Calculated properties

| formula | system | method | remark | ΔE_ads, reactive, from the gas phase (exothermic < 0) [eV] |
|---|---|---|---|---|
| SiI4 adsorbed on the clean C54 TiSi2(001) surface | coverage 0.64 per nm², reacted: split into Si (on Si and Ti) and 4 × I (on Ti), 4 I-Si bonds opened | rev-vdW-DF2 | not checked against measurements; the thin slab distorts; the surface is metastable, as it has a lower form; other products may be lower | -6.35 |
| HF on Ir(111) with one fcc-hollow O per four surface Ir atoms in a (2×2) arrangement | coverage 0.98 per nm², reacted: split into F (on Ir) and H (on O), 1 F-H bond opened | r²SCAN+rVV10 | not checked against measurements; other products may be lower | -0.53 |
| MoCl5 on unpassivated, bare Co(0001) | coverage 1.19 per nm², reacted: split into MoCl4 (on Co) and Cl (on Co), 1 Mo-Cl bond opened | rev-vdW-DF2 | the same calculation in r2SCAN+rVV10 missed its lab check; other products may be lower | -4.80 |
| dicobalt hexacarbonyl tert-butylacetylene adsorbed on bare AlN(10-10) | coverage 0.59 per nm², reacted: 2 of its C on 1 N, 4 of its O on 1 Al, 1 of its Co on 1 Al, rearranged, and in the adsorbate 1 C-C and 1 Co-C bonds formed | ωB97M-V//r²SCAN+rVV10 | not checked against measurements; other products may be lower | -6.34 |
| AsH3 on an unpassivated rutile SnO2(110) surface | coverage 0.78 per nm², reacted: split into AsH2 (on O) and H (on O), 1 As-H bond opened | r²SCAN+rVV10 | not checked against measurements; electrons probably enter the slab's conduction band, so it's sensitive to the cell and method; depends on the slab's thickness; other products may be lower | -1.82 |
| AlHMe2 adsorbed on Si(100)-(2×1), with one Cl on each dimer atom | coverage 0.85 per nm², reacted: split into AlCH4Cl (with Cl from the surface, on Cl) and CH3 (on Si), 1 Al-C bond opened | RPBE-D3//r²SCAN+rVV10 | not checked against measurements; counts from the monomer, though the vapour can be largely dimers; other products may be lower | -1.22 |
| NH2 adsorbed on Ge(100)-(2×1), with one H on each dimer atom | coverage 0.78 per nm², reacted: NH3 (with H from the surface, unbound) | r²SCAN+rVV10 | not checked against measurements; other products may be lower | -1.90 |
| WCl5 adsorbed on the clean m-ZrO2(-111) surface | coverage 0.75 per nm², reacted: split into WCl4 (on O and Zr) and Cl (on Zr), 1 W-Cl bond opened | ωB97M-V//r²SCAN+rVV10 | not checked against measurements; other products may be lower | -4.32 |
| MeCHO adsorbed on amorphous SiO2 with 4.1 F per nm² | coverage 0.69 per nm², reacted: its O on 1 Si, 1 of its C on 1 O, inserted into a surface bond, and in the surface 1 Si-O bond opened | HSE06-D3//r²SCAN+rVV10 | not checked against measurements; one small patch, and a learned potential made the glass; the surface is metastable, as it has a lower form; other products may be lower | -1.22 |
| amorphous HfO2 bearing 6.7 OH per nm², with adsorbed WCl6 | coverage 0.84 per nm², reacted: split into WCl5 (on Hf and O) and Cl (on Hf), 1 W-Cl bond opened | rev-vdW-DF2//r²SCAN+rVV10 | not checked against measurements; one small patch, and a learned potential made the glass; other products may be lower | -2.44 |
| Si2Cl6 on bare NiSi(010), Miller indices referred to the Pnma cell with b as the short axis | coverage 0.89 per nm², reacted: split into Si2Cl4 (on Ni and Si) and 2 × Cl (on Si), 2 Si-Cl bonds opened | rev-vdW-DF2 | not checked against measurements; the thin slab distorts; the surface is metastable, as it has a lower form; other products may be lower | -2.66 |
| SiH4 adsorbed on a bare RuAl(110) slab | coverage 1.00 per nm², reacted: split into SiH2 (on Ru) and 2 × H (on Ru), 2 Si-H bonds opened | RPBE | the same calculation in r2SCAN+rVV10 missed its lab check | -2.26 |
| hexafluoroacetylacetone (enol) adsorbed on bare bixbyite Y2O3(111) | coverage 0.52 per nm², reacted: split into C5HO2F6 (on Y) and H (on O), 1 O-H bond opened | HSE06-D3//r²SCAN+rVV10 | not checked against measurements; other products may be lower | -3.88 |
| Cl2 over Mo(110) half covered by a (2×1) O adlayer in threefold hollows | coverage 0.89 per nm², reacted: split into 2 × Cl (on Mo), 1 Cl-Cl bond opened | r²SCAN+rVV10 | not checked against measurements | -5.41 |
| AlMe2Cl adsorbed on bare anatase TiO2(001) | coverage 0.78 per nm², reacted: split into AlCH3Cl (on O and Ti) and CH3 (on Ti), 1 Al-C bond opened | r²SCAN+rVV10 | not checked against measurements; the real surface's reconstruction is left out; counts from the monomer, though the vapour can be largely dimers; other products may be lower | -4.09 |
| H2O2 adsorbed on bare CoSi2(111), ending in a Si-Co-Si trilayer | coverage 0.91 per nm², reacted: split into OH (on Si) and OH (on Co and Si), 1 O-O bond opened | vdW-DF2 | not checked against measurements; other products may be lower | -5.13 |